Calculations on an individual tungsten adatom on a two-monolayer pseudomorphic platinum film on Ir(111) with transition-state theory on r2SCAN+rVV10 (remark: not checked against measurements; the added element's arrangement is assumed; the prefactor is assumed, and may be tenfold off) yield a rate constant k_ex(25 °C) per path for exchange with a surface atom of 2.5 s⁻¹, a rate constant k_ex(100 °C) per path for exchange with a surface atom of 730 s⁻¹, a rate constant k_ex(250 °C) per path for exchange with a surface atom of 460000 s⁻¹ and a rate constant k_ex(400 °C) per path for exchange with a surface atom of 1.6e+07 s⁻¹. With harmonic transition-state theory on rev-vdW-DF2, we obtain for the reaction Ni(iPr-amd)2* → Ni(iPr-amd)* + iPr-amd* on Al/Ni-terminated NiAl(110) precovered with 2.4 CH3 per nm² (1.64 nm² cell, iPr-amd: N,N'-diisopropylacetamidinate) (remark: this method missed its lab check on clean surfaces' barriers; any barrier to entering the layer is left out; only an estimate, as no saddle converged; may be too fast, as any rise to the separated fragments isn't counted) a log10(s_r) at 300 °C, with s_r the reactive sticking coefficient without blocking by the layer of 0.0. Calculations on a pair made of antisite Si on the C sublattice and an interstitial F atom (Si_C–F_i) in 4H-silicon carbide (on the hexagonal site of C, net spin 0 μB at charge +1 and 1 μB at charge 0, in a metastable form at charge +1) with HISS (remark: one charge is never the lowest (negative U); one vibration describes it poorly; such values missed their lab check) yield a Huang–Rhys S of the final charge state +1 after a vertical transition at the geometry of charge state 0 of 60, a ħΩ (charge +1, +1/0 configuration coordinate) of 30 meV, a ħΩ (charge 0, +1/0 configuration coordinate) of 42 meV and a spectral width of the emission at T = 0 K (h⁺ capture, initial q = 0) of 0.31 eV. With r2SCAN on r2SCAN+rVV10 geometries, we obtain for the reaction B-N + HBr → B-Br + H-N of one molecule with one B-N bond in amorphous SiBCN with 8 at.% H (Si28B24N54C8H10 model) (at one 1.43 Å bond picked as typical, with the attacked B bonded to 2 N and 1 C, and the leaving N to 2 B and 1 Si at angles of 107° and 120° to the bond) (remark: barely checked against measurements; the glass is a bond-switching model; this glass's gap and easiest reactions may be those of defects; probably about 0.2 eV too low, to judge by coupled cluster on molecules; the highest of 2 saddles; the attacked bond doesn't fully break) a transition-state energy relative to the gas-phase molecule and pristine glass of 2.63 eV and an activation energy E_a from the lowest-energy pre-reaction state at the bond of 3.03 eV. With hybrid DFT (HSE06), we obtain for a Rh atom occupying a Dy lattice site in Dy2O3 (Ia-3) (Wyckoff 8a site, 6-fold coordinated by O, mean neighbour distance 2.28 Å) a shortest Rh–O bond length, q = -1 of 2.17 Å, an off-center distance of the Rh dopant, charge state -1 of 0.00 Å, a shortest Rh–O bond length, q = -3 of 2.03 Å, an off-center distance of the Rh dopant, charge state -3 of 1.24 Å, a shortest Rh–O bond length, q = -4 of 2.07 Å and an off-center distance of the Rh dopant, charge state -4 of 1.40 Å. Calculations on an O atom (bonded to 2 In and 1 Zn; 3.10 Å from the defect) at interstitial H (charge -1; as a hydroxyl; nearest metals Zn at 2.4 Å, In at 2.8 Å, In at 2.9 Å, In at 3.0 Å and In at 3.1 Å) in amorphous In-Zn oxide (In:Zn = 2:1) with DFT (r2SCAN) (remark: such values missed their lab check; a learned potential made the glass; metals trap two of the electrons, and in HSE06 such forms are almost never as stable as charge +1) yield a C_Q (e²qQ/h) of ¹⁷O of 3.31 MHz and an EFG asymmetry parameter η of 0.72. With DFT (r2SCAN), we obtain for a Ga atom (bonded to 4 O; 3.76 Å from the defect) at interstitial H (charge -1; as a hydroxyl; nearest metals Zn at 2.4 Å, Zn at 2.4 Å, Zn at 2.6 Å, Zn at 2.7 Å and Zn at 3.2 Å) in amorphous gallium zinc oxide with an atomic Ga:Zn ratio of 1:1 (remark: such values missed their lab check; a learned potential made the glass; metals trap two of the electrons; includes a lasting rearrangement of the glass) a ⁷¹Ga C_Q of 26.7 MHz and an EFG asymmetry parameter η of 0.70. With r2SCAN molecular dynamics, we obtain for the recoil ejection of SiCl(OH) from the surface of non-crystalline SiO2 with OH, rearranged, then with added HCl at an areal density of 1.4 nm⁻² (kick along the outward normal to the group SiCl(OH) as a whole, which has 2 Si-O bonds to the surface and whose Si lies 2.65 Å below the highest atom, 1.45 nm² cell at 0 K, one trajectory after a recoil of 17.84 eV, the departing fragment being the kicked atoms with any ligands that hung on them, less any that have broken away) (remark: may be off, as the trajectory didn't conserve energy well; a learned potential made the glass) a Δz_frag at t = 8.22 fs of 0.52 Å, a Δz_frag at t = 16.79 fs of 1.00 Å, a Δz_frag at t = 28.77 fs of 1.53 Å, a Δz_frag at t = 43.65 fs of 2.02 Å, a Δz_frag at t = 64.61 fs of 2.53 Å and a Δz_frag at t = 108.78 fs of 3.00 Å. Calculations on an ordered alloy with Pt substituting for 1 of 16 W atoms in tungsten (Im-3m) (neutral W15Pt cell of symmetry Pm-3m, in tension along [100], other stresses relaxed) with DFT (r2SCAN) yield a spacing of the W-W neighbours stretched most by the load at 0% strain in tension of 3.199 Å, a spacing of the W-W neighbours stretched most by the load at 1% strain in tension of 3.234 Å, a spacing of the W-W neighbours stretched most by the load at 2.5% strain in tension of 3.286 Å, a spacing of the W-W neighbours stretched most by the load at 5% strain in tension of 3.377 Å, a spacing of the W-W neighbours stretched most by the load at 7.5% strain in tension of 3.469 Å and a spacing of the W-W neighbours stretched most by the load at 10% strain in tension of 3.569 Å. Calculations on a neutral Te atom on Si's site in clean Si(001) 2×1 (2.36 nm² cell) with r2SCAN+rVV10 (remark: its electronic state is in doubt) yield a mean Te–host bond length in the third atomic layer (between the dimer rows) of 2.67 Å and a mean nearest-neighbour Te–host distance in the fourth atomic layer, between dimer rows of 2.66 Å. With ωB97M-V//r2SCAN+rVV10, we obtain for the reaction Hf(acac)4* + 4 H* (on O) → Hf vacancy holding 4 H + Hf(acac)4(g) at a top Hf atom (originally bonded to 6 O) on bare (-111) surface of monoclinic HfO2 (1.31 nm² cell) (remark: not checked against measurements; a state may be metastable; crowded by its periodic images) a desorption energy of the etching product of 4.52 eV. With HSE06 (partly with r2SCAN force constants) + T-matrix and Boltzmann transport, we obtain for an interstitial C atom (C_i) in bixbyite indium oxide (Ia-3) (charge +4, no free-carrier scattering) (remark: the same calculation in r2SCAN missed its lab check on dopants that give free carriers; the defect's scattering is probably a little low) a κ_ph (T = 300 K, n_def = 1 × 10¹⁷ cm⁻³) of 12.7 W/mK, a lattice component of the thermal conductivity at 300 K with 1 × 10¹⁸ defects per cm³ of 12.6 W/mK, a κ_lat(300 K) at a defect concentration of 1×10¹⁹ cm⁻³ of 11.8 W/mK and a phononic thermal conductivity at 300 K with 1 × 10²⁰ defects per cubic centimeter of 8.20 W/mK.